Relaxed structures from a DFT study of the recoil ejection of HfCl2 from the surface of amorphous HfO2 with 6.7 OH per nm², then modified (added HCl: 5.0 per nm²)

They can include metastable forms, forms that only their symmetry keeps from distorting, and reference structures, such as a clean host or a free molecule. Many lattices were held, and may come from another functional. Learned potentials proposed many of the starting structures, and made any amorphous part.

A slab (6 Cl, 20 H, 28 Hf and 63 O atoms), relaxed in r2SCAN with the first 49 atoms held:
117
Lattice="11.0452 0 0 -0.3012 10.8186 0 0 0 27.1" pbc="T T F"
H 3.936 6.808 2
O 4.147 7.473 2.655
H 0.503 1.544 3.021
H 2.618 3.776 3.006
O 1.034 0.885 3.479
O 1.971 3.436 3.627
H 6.892 8.544 3.691
O 1.544 9.102 3.869
O 9.528 8.735 4.066
Hf 3.057 7.979 4.209
H 4.377 10.627 4.22
O 2.018 6.307 4.3
O 4.565 9.685 4.312
O 6.901 8.257 4.61
Hf -0.088 9.996 4.559
O 10.165 4.413 4.75
Hf 2.333 1.742 4.914
O 4.261 1.958 4.916
Hf 1.026 4.792 4.981
H 6.879 6.044 4.958
O 9.872 0.572 5.287
O 6.962 5.309 5.578
O 7.571 2.533 5.751
Hf 8.725 8.243 5.782
O 1.72 0.124 5.932
Hf 5.617 9.168 6.042
O 1.548 3.061 6.13
Hf 8.717 4.309 6.109
O 3.958 7.954 6.117
Hf 5.618 2.347 6.356
O 9.403 6.454 6.39
O 10.53 9.066 6.431
O 5.564 0.263 6.567
Hf 8.797 1.012 6.78
O 7.66 9.826 6.836
O 0.983 5.385 6.872
O 5.046 4.194 6.951
O 6.887 7.56 6.973
O 9.74 2.813 7.215
Hf 6.206 5.764 7.69
O 1.466 8.172 7.661
Hf 0.733 10.249 7.7
Hf -0.152 6.857 7.828
Hf 0.517 3.438 7.92
O 7.726 4.499 7.956
O 4.279 2.079 8.061
O 6.846 1.814 8.203
Hf 3.387 7.977 8.179
O 5.192 9.052 8.168
O 10.013 0.2 8.197
O 4.181 6.158 8.349
O 1.053 1.496 8.386
O 2.804 10.145 8.549
Hf 5.25 0.339 8.643
O 10.293 5.06 8.583
Hf 4.008 3.931 8.778
O 9.381 8.13 8.778
Hf 7.346 8.691 8.783
O 2.05 4.123 9.187
O 6.8 6.855 9.483
Hf 7.409 3.213 9.585
O 5.752 4.398 9.576
O 6.691 10.471 9.554
O 0.446 9.898 9.706
Hf 10.704 1.095 9.905
O 0.392 6.917 9.985
O -0.017 3.142 10.149
O 8.807 1.799 10.17
O 2.895 8.067 10.281
O 4.372 0.215 10.52
Hf 10.233 5.14 10.549
O 3.816 2.833 10.591
Hf 2.324 9.998 10.57
Hf 10.02 8.623 10.729
O 8.276 4.69 10.79
O 7.903 8.714 10.861
O 6.448 2.006 10.986
H 5.525 5.148 11.022
O 1.568 1.127 11.134
Hf 7.873 0.304 11.237
Hf 1.89 3.41 11.163
O 9.557 10.577 11.196
Hf 7.464 6.628 11.406
O 3.13 5.19 11.51
O 9.467 6.806 11.497
Hf 1.836 6.778 11.597
O 0.753 5.028 11.767
Hf 4.758 1.622 11.918
O 5.709 5.579 11.914
O 0.942 8.794 11.889
H 1.248 1.084 12.069
O 6.267 0.079 12.556
H 0.756 9.069 12.804
O 3.195 2.983 12.905
H 5.681 10.043 12.908
O 8.551 1.375 13.058
H 7.98 4.501 13.133
O 3.386 7.028 13.067
O 6.827 7.912 13.07
H 9.482 1.679 13.227
Hf 4.161 5.07 13.23
Cl 3.026 10.576 13.169
Cl 0.273 2.467 13.296
O 8.038 5.443 13.362
H 7.671 8.334 13.421
O 0.809 6.931 13.609
H 2.75 2.744 13.738
H -0.1 7.301 13.749
Cl 9.559 8.892 13.728
H 6.371 7.456 13.83
H 8.026 1.403 13.867
Cl 5.803 3.065 13.891
H 3.31 7.585 13.853
H 7.415 5.559 14.111
H 0.979 6.173 14.204
Cl 2.529 4.83 15.082
Cl 5.557 6.19 15.067
